First-principles data

Q: What does r²SCAN+rVV10 give for initially bare monoclinic WO3(001), after replacing 1.8 O per nm² by 2 F each (1.08 nm² cell) (remark: from a provisional projection)?
A: The arithmetic mean of the F-W ICOHP over added F atoms bonded to 1 W is -6.49 eV and the mean F-W bond order (ICOBI) for added F bonded to 1 W is 0.75.